Q: What does r2SCAN+SOC give for a ruthenium atom occupying a niobium lattice site (next to 2 Au and 12 Nb) in Nb3Au2 in I4/mmm, No. 139 (1 in 15)?
A: The DOS within ~0.4 eV of E_F is 0.611 states/eV per atom.